Simulation summary

Crystal, System, Functional, Remark, Stable charge across the gap of Si0.75Ge0.25 [e]
SiO2 on Si0.75Ge0.25(110) with the in-plane lattice parameter of the Si0.75Ge0.25 fixed to that of Si, "Si dangling bond (backed by three Si, a centre of the Pb family) with added Cl near the interface, depth in Si0.75Ge0.25 = 0.8 Å, relative to interface 2", HSE, one site in one model; shallow levels aren't counted; a lower structure may be missing, 0.00
C on Si's site near the interface of pseudomorphic Si0.75Ge0.25 on Si(001), "2.1 Å inside the Si0.75Ge0.25 layer from interface no. 1, 4-fold Si coordination", r²SCAN, one site in one model; shallow levels aren't counted, 0.00
a regular Si atom (as a self-trapping site) near the interface of HfO2/SiO2 on Si0.75Ge0.25(001) strained to Si, "0.2 Å into the amorphous HfO2 from interface 2, the first interface of SiO2 with HfO2, at a site bonded to 4 O", r²SCAN, one site in one model; shallow levels aren't counted, 0.00